Computed values

| Compound | Symmetry | Case | Method | Remark | Result | experiment |
|---|---|---|---|---|---|---|
| TiVTe4 | - | Sb substituting for Te (next to 1 Ti and 2 V) in a sheet, 1 in 24 | DFT (PBEsol) | - | lattice constant a 3.577 Å; lattice constant b 6.188 Å; height between the outermost atoms 3.600 Å; mean distance from the doped site to its 3 nearest neighbours 2.770 Å; change in area per atom -0.751 % | - |
| CuInO2 | C2/m | under +0.75% of biaxial strain in the (11-20) plane | DFT (PBEsol) | - | lattice constant a 5.774 Å; lattice constant b 3.283 Å; lattice constant c 6.107 Å | - |
| ordered Sb₂Se₁.₅Te₁.₅ | #1 | As substitutional on Te (site 3 of 3), 1 of 9 replaced | PBE+D3(BJ) | - | lattice constant a 4.114 Å; lattice constant b 7.121 Å; lattice constant c 9.906 Å; mean distance from the doped site to its 6 nearest neighbours 2.927 Å; change in volume per atom -2.347 % | - |
| PbSnTe₂ | #51 | In substitutional on Pb, 25% In substitution | DFT (PBEsol) | - | lattice constant a 7.805 Å; lattice constant b 4.360 Å; lattice constant c 7.578 Å; mean distance from the doped site to its 6 nearest neighbours 3.187 Å; change in volume per atom -1.622 % | - |
| MnPtPd₂Ni₄ | #99 | - | r2SCAN meta-GGA | - | lattice constant a 3.728 Å; lattice constant c 7.358 Å | - |
| ordered MoS₀.₅Se₀.₇₅Te₀.₇₅ | #156 | Sb substitutional on Te (site 1 of 3), 1 of 9 replaced | rev-vdW-DF2 | - | lattice constant a 3.337 Å; lattice constant c 26.57 Å; mean distance from the doped site to its 3 nearest neighbours 2.803 Å; change in volume per atom -0.527 % | - |
| potassium hexafluorobismuthate | #132 | Si substitutional on Bi, 1 of 4 replaced | DFT (PBEsol) | - | lattice constant a 5.294 Å; lattice constant c 9.877 Å; mean distance from the doped site to its 6 nearest neighbours 1.698 Å; change in volume per atom -3.048 % | - |
| ordered In₀.₅Al₀.₅N | #122 | Hg substitutional on Al, 1 of 10 replaced | DFT (PBEsol) | - | lattice constant a 4.721 Å; lattice constant c 9.352 Å; mean distance from the doped site to its 4 nearest neighbours 2.226 Å; change in volume per atom 2.513 % | - |
| defect chalcopyrite zinc thiogallate | - | Sb substitutional on Zn, 1 of 5 replaced | r2SCAN meta-GGA | - | lattice constant a 5.482 Å; lattice constant c 10.17 Å; mean distance from the doped site to its 4 nearest neighbours 2.692 Å; change in volume per atom 4.505 % | - |
| Pt₃PdSi₄ | #11 | - | DFT (PBEsol) | - | lattice constant a 5.573 Å; lattice constant b 3.569 Å; lattice constant c 11.91 Å; density 11.27 g/cm³; mean distance to the nearest neighbour 2.425 Å; β of the conventional cell 90.08 ° | - |
| Ni5Pd3Si2Ge6 | Pm | - | DFT (PBEsol) | doubtful: the k-mesh, or the interpolation on it, may be too coarse | lattice constant a 5.403 Å; lattice constant b 3.471 Å | - |
| WMo₂ReS₈ | #25 | Bi substitutional on Mo (site 1 of 2), 1 of 4 replaced | r2SCAN+D3(BJ) | - | lattice constant a 3.227 Å; lattice constant b 12.32 Å; lattice constant c 5.632 Å; mean distance from the doped site to its 6 nearest neighbours 2.628 Å; change in volume per atom 4.507 % | - |
| CuGaSSe | #9 | +0.75% (001) epitaxial strain, {001} in tetragonal indexing | DFT (PBE) | - | lattice constant a 7.865 Å; lattice constant b 7.868 Å; lattice constant c 6.674 Å | - |
| ordered Cd₀.₅Hg₀.₅Se | #156 | - | DFT (PBEsol) | - | lattice constant a 4.327 Å; lattice constant c 7.057 Å; density 6.833 g/cm³; mean distance to the nearest neighbour 2.646 Å; shortest distance between two atoms 2.640 Å | - |
| 21R-silicon carbide | - | Ga substitutional on Si (site 2 of 7), 14.3% Ga substitution | DFT (PBEsol) | - | lattice constant a 3.090 Å; lattice constant c 53.90 Å; mean distance from the doped site to its 4 nearest neighbours 1.999 Å; change in volume per atom 2.523 % | - |
| FeMoAs₂ | #31 | - | DFT (PBE) | - | lattice constant a 3.348 Å; lattice constant b 5.810 Å; lattice constant c 6.343 Å; density 8.120 g/cm³; mean distance to the nearest neighbour 2.465 Å; shortest distance between two atoms 2.458 Å | - |
| In₂GaNAs₂ | #156 | - | DFT (PBE) | - | lattice constant a 3.992 Å; lattice constant c 9.914 Å | - |
| ordered Ga₀.₅Al₀.₅P₀.₅As₀.₅ | #156 | - | r2SCAN meta-GGA | - | lattice constant a 3.925 Å; lattice constant c 6.469 Å | - |
| Zr5Al2C3 | C2/m | N substituting for C (site 2 of 2), 1 in 9 | DFT (PBEsol) | - | lattice constant a 5.708 Å; lattice constant b 3.296 Å; lattice constant c 17.18 Å; mean distance from the doped site to its 6 nearest neighbours 2.265 Å; change in volume per atom -0.790 % | - |
| epsilon-FeSi | P213 | Ge substituting for Si, 1 in 16 | DFT (PBE) | - | lattice constant a 4.476 Å; mean distance from the doped site to its 13 nearest neighbours 2.598 Å; change in volume per atom 0.818 % | - |
| Zn3Al2S6 | R3 | P substituting for S (site 4 of 4), 4.17% P | r2SCAN meta-GGA | - | lattice constant a 6.541 Å; lattice constant c 18.43 Å; mean distance from the doped site to its 4 nearest neighbours 2.335 Å; change in volume per atom 0.168 % | - |
| W2NbCrN4 | P3m1 | S substituting for N (site 6 of 8), 12.5% S | r2SCAN meta-GGA | - | lattice constant a 2.870 Å; lattice constant c 23.10 Å; mean distance from the doped site to its 6 nearest neighbours 2.414 Å; change in volume per atom 5.005 % | - |
| SrPbF₄ | #166 | - | DFT (PBEsol) | - | lattice constant a 4.126 Å; lattice constant c 20.17 Å; density 6.211 g/cm³; mean distance to the nearest neighbour 2.506 Å; shortest distance between two atoms 2.490 Å | - |
| 2H-zinc selenide | - | ε_biaxial = +2%, strain plane (0001) | DFT (PBEsol) | - | lattice constant a 4.059 Å; lattice constant c 6.459 Å | unstrained ZnSe (wurtzite, P63mc): a = 4 Å (metastable phase) |
| Pt | Fm-3m | - | DFT (PBE) | - | lattice constant a 3.967 Å | a = 3.922 Å (fcc) |
| MgHg3Zn2O6 | P3m1 | Ga substituting for Zn (site 2 of 2), 1 in 6 | rVV10 | - | lattice constant a 3.394 Å; lattice constant c 18.02 Å; mean distance from the doped site to its 4 nearest neighbours 1.925 Å; change in volume per atom -0.104 % | - |
| KBBF (KBe₂BO₃F₂) | - | Si substitutional on B, 1 of 4 replaced | DFT (PBE) | - | lattice constant a 4.505 Å; lattice constant c 19.68 Å; mean distance from the doped site to its 3 nearest neighbours 1.642 Å; change in volume per atom 3.054 % | - |
| Fe₂CoCu | #47 | - | DFT-LDA | - | lattice constant a 2.441 Å; lattice constant b 3.526 Å; lattice constant c 4.867 Å; density 9.281 g/cm³; mean distance to the nearest neighbour 2.392 Å; shortest distance between two atoms 2.350 Å | - |
| silver plumbite | #15 | Mg substitutional on Ag (6-fold site), 25% Mg substitution | DFT (PBE) | - | lattice constant a 9.697 Å; lattice constant b 9.449 Å; lattice constant c 6.948 Å; mean distance from the doped site to its 2 nearest neighbours 2.036 Å; change in volume per atom 2.107 % | - |
| silica | #155 | C substitutional on Si, 1 of 9 replaced | DFT (PBE) | - | lattice constant a 7.837 Å; lattice constant c 7.657 Å; mean distance from the doped site to its 4 nearest neighbours 1.399 Å; change in volume per atom -7.176 % | - |
| perovskite barium zirconium sulfide | #62 | Bi substitutional on Zr, 12.5% Bi substitution | r2SCAN meta-GGA | - | lattice constant a 7.175 Å; lattice constant b 10.07 Å; lattice constant c 7.065 Å; mean distance from the doped site to its 6 nearest neighbours 2.683 Å; change in volume per atom 1.456 % | - |
| Mg₂ZnO₃ | #164 | - | DFT (PBEsol) | - | lattice constant a 2.997 Å; lattice constant c 7.307 Å | - |